r2SCAN meta-GGA gives titanium nickel oxide (Ti3NiO) [#63] a ⟨V_Bader⟩(Ti) of 11.1 Å³, a ⟨V_Bader⟩(Ni) of 19.9 Å³ and a ⟨V_Bader⟩(O) of 9.9 Å³.
r2SCAN meta-GGA predicts that intermetallic ZrZnInGa [#47] has a ⟨V_Bader⟩(Zr) of 15.7 Å³, a ⟨V_Bader⟩(Zn) of 16.9 Å³, a ⟨V_Bader⟩(In) of 21.1 Å³ and a ⟨V_Bader⟩(Ga) of 19.4 Å³.
r2SCAN meta-GGA predicts that intermetallic MnRh3 [#65] has a ⟨V_Bader⟩(Mn) of 10.2 Å³ and a ⟨V_Bader⟩(Rh) of 14.9 Å³.
r2SCAN meta-GGA predicts that Pd8Se [I4/mmm] has a ⟨V_Bader⟩(Pd) of 15.0 Å³ and a ⟨V_Bader⟩(Se) of 16.3 Å³.
r2SCAN meta-GGA gives intermetallic Zr3Pd2Al4 [#12] a ⟨V_Bader⟩(Zr) of 15.6 Å³, a ⟨V_Bader⟩(Pd) of 26.8 Å³ and a ⟨V_Bader⟩(Al) of 14.9 Å³.
r2SCAN meta-GGA gives scandium cobalt arsenide (ScCo3As2) [#12] a ⟨V_Bader⟩(Sc) of 10.8 Å³, a ⟨V_Bader⟩(Co) of 12.0 Å³ and a ⟨V_Bader⟩(As) of 17.2 Å³.
r2SCAN meta-GGA gives potassium sodium gallium oxide (KNa4GaO4) [#61] a ⟨V_Bader⟩(K) of 19.6 Å³, a ⟨V_Bader⟩(Na) of 9.1 Å³, a ⟨V_Bader⟩(Ga) of 9.1 Å³ and a ⟨V_Bader⟩(O) of 19.9 Å³.
r2SCAN meta-GGA gives Ca3BiO3Cl3 [#62] a ⟨V_Bader⟩(Ca) of 13.0 Å³, a ⟨V_Bader⟩(Bi) of 23.6 Å³, a ⟨V_Bader⟩(O) of 15.7 Å³ and a ⟨V_Bader⟩(Cl) of 29.8 Å³.
r2SCAN meta-GGA gives Na3SbO(PO4)2 [#19] a ⟨V_Bader⟩(Na) of 9.1 Å³, a ⟨V_Bader⟩(Sb) of 8.7 Å³, a ⟨V_Bader⟩(P) of 2.9 Å³ and a ⟨V_Bader⟩(O) of 17.2 Å³.
r²SCAN+rVV10 predicts that C13H15CdI2N5 [#2] has a ⟨V_Bader⟩(Cd) of 19.9 Å³, a ⟨V_Bader⟩(C) of 9.8 Å³, a ⟨V_Bader⟩(N) of 12.2 Å³, a ⟨V_Bader⟩(H) of 6.5 Å³ and a ⟨V_Bader⟩(I) of 52.1 Å³.
r2SCAN meta-GGA gives intermetallic Nb2NiPt9 [#123] a ⟨V_Bader⟩(Nb) of 11.4 Å³, a ⟨V_Bader⟩(Ni) of 10.6 Å³ and a ⟨V_Bader⟩(Pt) of 16.6 Å³.
r²SCAN+rVV10 gives europium gadolinium silver telluride (EuGdAgTe3) [#11] a ⟨V_Bader⟩(Ag) of 20.9 Å³, a ⟨V_Bader⟩(Eu) of 22.0 Å³, a ⟨V_Bader⟩(Gd) of 18.5 Å³ and a ⟨V_Bader⟩(Te) of 41.2 Å³.
r²SCAN+rVV10 predicts that Tl4GeS4 [#9] has a ⟨V_Bader⟩(Tl) of 29.8 Å³, a ⟨V_Bader⟩(Ge) of 12.4 Å³ and a ⟨V_Bader⟩(S) of 28.5 Å³.
r2SCAN meta-GGA predicts that Pd7Ga2Sn [I4/mmm] has a ⟨V_Bader⟩(Pd) of 17.6 Å³, a ⟨V_Bader⟩(Ga) of 11.6 Å³ and a ⟨V_Bader⟩(Sn) of 15.7 Å³.
r2SCAN meta-GGA gives calcium nickel phosphide (CaNi6P4) [#187] a ⟨V_Bader⟩(Ca) of 11.2 Å³, a ⟨V_Bader⟩(Ni) of 10.6 Å³ and a ⟨V_Bader⟩(P) of 14.8 Å³.
r2SCAN meta-GGA gives Hf2(AsO4)2(SO4) [Cc] a ⟨V_Bader⟩(Hf) of 10.0 Å³, a ⟨V_Bader⟩(As) of 7.6 Å³, a ⟨V_Bader⟩(S) of 3.4 Å³ and a ⟨V_Bader⟩(O) of 17.3 Å³.